N on O's site in amorphous In-Zn oxide (In:Zn = 1:1), at an O site originally bonded to Zn at 1.96 Å, In at 2.09 Å, In at 2.14 Å, Zn at 2.22 Å, Fermi level at the conduction band minimum, against ½N2 and ½O2 | HISS (remark: a learned potential made the glass; not checked against measurements, and a related check on crystals missed; a single hole may be bound too weakly; one site in one model) | defect formation energy E^f[X^q] for q = 0: 4.64 eV
a 4-layer stack of MoSe2 in AbA BcB CaC AbA stacking, sites lettered from the bottom, anions in capitals | r²SCAN+rVV10 (remark: not checked against measurements) | layer 1 character of the conduction-band minimum (bottom layer = 1): 28 % | layer 2 character of the conduction-band minimum (bottom layer = 1): 42 % | layer 3 character of the conduction-band minimum (bottom layer = 1): 24 % | layer 4 character of the conduction-band minimum (bottom layer = 1): 6 %
Ti-alloyed polar Pca2₁ Hf0.5Zr0.5O2 with Ti on 3.12% of cation sites, zero stress, single Zr16Hf15TiO64 SQS, single domain, axis 1 ∥ long axis, axis 3 ∥ P (fluorite reference) | DFT-r2SCAN (remark: not checked against measurements) | e33: -1.60 C/m2 | e31: -2.44 C/m2 | e32: -1.96 C/m2 | e15: -0.43 C/m2 | e24: 0.65 C/m2
isolated In adatom on an unsupported 1T-HfS2 monolayer | dielectric-dependent range-separated hybrid r²SCAN (remark: the defect holds the carrier little better than the perfect sheet does; such values missed their lab check) | trap level Et − Ev (+1/+2): 0.00 eV | trap depth Ec − Et (+1/+2): 3.05 eV | ε(+2/+1) vs. vacuum: -7.49 eV